First-principles data

Calculations on RbGa15O23 (space group R-3m) (no spin) with DFT (r2SCAN) yield a mass density of 6.05 g/cm^3 and a cohesive energy of 4.83 eV/atom.

Calculations on CaNiF$_5$ (space group C2/c) with DFT (PBE) yield a mass density of 3.24 g/cm^3, an E$_{compound}$ − E$_{competing}$ phases of -20 meV atom⁻¹ and a cohesive energy of 4.39 eV/atom.

With r2SCAN+rVV10, we obtain for CuAu-ordered AgInSe2 (space group P-4m2) a mass density of 5.74 g/cm^3, an E$_{compound}$ − E$_{competing}$ phases of 12 meV atom⁻¹ and a cohesive energy of 3.29 eV/atom. Measurements on AgInSe2 (I-42d) find a cohesive energy of 3.122 eV per atom (heat of atomization). Measurements on AgInSe2 (chalcopyrite, I-42d) find a density of 5.81 g/cm³ (X-ray).

With r2SCAN+rVV10, we obtain for Tl2InBr3 (space group Amm2) a mass density of 6.54 g/cm^3 and a cohesive energy of 2.84 eV/atom.

With DFT (r2SCAN), we obtain for Fe$_3$Co$_2$Ga (space group P4/mmm) a mass density of 8.36 g/cm^3, an E$_{compound}$ − E$_{competing}$ phases of 18 meV atom⁻¹, a cohesive energy of 4.57 eV/atom and a total density of states (TDOS) at E$_F$ of 0.31 per eV per atom.

Calculations on bismuth trichloride (space group Pnma) with r2SCAN+D4 yield a mass density of 4.92 g/cm^3 and an E$_{compound}$ − E$_{competing}$ phases of -259 meV atom⁻¹. In experiments on BiCl3 (phase not stated), the density is 4.75 g/cm³ (298 K).

Calculations on SrMnCuGe2 (space group P42/mmc) with DFT (r2SCAN) yield a mass density of 6.01 g/cm^3, a cohesive energy of 3.79 eV/atom and a total density of states (TDOS) at E$_F$ of 0.208 per eV per atom.

With DFT (r2SCAN), we obtain for AgTe3 (space group P21/c) a mass density of 5.99 g/cm^3, an E$_{compound}$ − E$_{competing}$ phases of 81 meV atom⁻¹ and a cohesive energy of 2.37 eV/atom.

With DFT (r2SCAN), we obtain for Sc$_2$Ni$_3$BeSi$_4$ (space group Ibam) (NSP calculation) a mass density of 4.78 g/cm^3, a cohesive energy of 5.11 eV/atom and a total density of states (TDOS) at E$_F$ of 0.22 per eV per atom.

Calculations on Y$_3$IrAl$_3$Si$_2$ (space group P-62m) with DFT (PBE) yield a mass density of 5.66 g/cm^3, an E$_{compound}$ − E$_{competing}$ phases of -28 meV atom⁻¹, a cohesive energy of 5.24 eV/atom and a total density of states (TDOS) at E$_F$ of 0.26 per eV per atom.

With DFT (r2SCAN), we obtain for calcium pyroniobate (space group Cmc2$_1$) a mass density of 4.39 g/cm^3, an E$_{compound}$ − E$_{competing}$ phases of 22 meV atom⁻¹ and a cohesive energy of 6.53 eV/atom. Experiment gives Ca2Nb2O7 (P21) a density of 4.39 g/cm³.

With DFT (r2SCAN), we obtain for KLi$_2$CuSe$_2$ (space group P4/nmm) a mass density of 3.75 g/cm^3, an E$_{compound}$ − E$_{competing}$ phases of 81 meV atom⁻¹ and a cohesive energy of 3.21 eV/atom.

Calculations on MoCo$_2$Be$_{20}$ (space group Fd-3m) with DFT (r2SCAN) yield a mass density of 3.26 g/cm^3, an E$_{compound}$ − E$_{competing}$ phases of 27 meV atom⁻¹, a cohesive energy of 4.08 eV/atom and a total density of states (TDOS) at E$_F$ of 0.22 per eV per atom.

With DFT (r2SCAN), we obtain for KPt$_2$In (space group I-42d) a mass density of 10.00 g/cm^3, an E$_{compound}$ − E$_{competing}$ phases of 534 meV atom⁻¹, a cohesive energy of 3.57 eV/atom and a total density of states (TDOS) at E$_F$ of 0.33 per eV per atom.

Calculations on AlCrVO7 (space group P21/c) with DFT (r2SCAN) yield a mass density of 3.22 g/cm^3, an E$_{compound}$ − E$_{competing}$ phases of 46 meV atom⁻¹ and a cohesive energy of 5.50 eV/atom.

With DFT (r2SCAN), we obtain for K$_3$Au$_{12}$Si$_4$ (space group R3m) a mass density of 8.78 g/cm^3, a cohesive energy of 3.42 eV/atom and a total density of states (TDOS) at E$_F$ of 0.22 per eV per atom.